transition-state theory on r2SCAN+rVV10 predicts that the reaction GeH3CH3(g) → GeH2CH3* + H* (dissociative adsorption) at neighbouring atoms of two dimers in one row (bare Si and bare Si) on clean Si(001)-2×1 (2.36 nm² cell) (remark: this method missed its lab check on barriers) has a log₁₀ of the rate of crossing the barrier from the gas, per free site, in s⁻¹, at p = 1 Torr and T = 400 °C of 3.8, a log₁₀ of the rate of crossing the barrier from the gas, per free site, in s⁻¹, at p = 1 Torr and T = 600 °C of 3.4, a log₁₀ of the rate of crossing the barrier from the gas, per free site, in s⁻¹, at p = 1 Torr and T = 800 °C of 3.3, a log₁₀ of the rate of crossing the barrier from the gas, per free site, in s⁻¹, at p = 1 Torr and T = 1000 °C of 3.2, a log10 k (s⁻¹) for barrier crossing from the adsorbed state, 400 °C of 9.9 and a log10 k (s⁻¹) for barrier crossing from the adsorbed state, 600 °C of 10.5.